Computed values

According to r²SCAN, Y6ZnAl5 (space group Cmmm) (remark: metallic, and in good metals electrons carry most of the heat) has a K/G of 1.65, a P-wave velocity V_P of 5.25 km/s, a sound velocity v_T (shear mode) of 3.04 km/s, a mean acoustic wave velocity of 3.37 km/s, a Debye temperature of 352 K and a minimum lattice thermal conductivity of 0.77 W/m·K.